We ran DFT (PBE) on ordered ZrSn$_{0.5}$Ge$_{0.5}$O$_4$ [I$\bar{4}$2m, tetragonal] (remark: doubtful: it includes the strain energy of another functional's geometry) and found that its enthalpy of mixing ΔH$_{mix}$ from the I$\bar{4}$2m end members Zr$_3$GeO$_8$ and Sn$_3$GeO$_8$ is 18.86 meV atom⁻¹.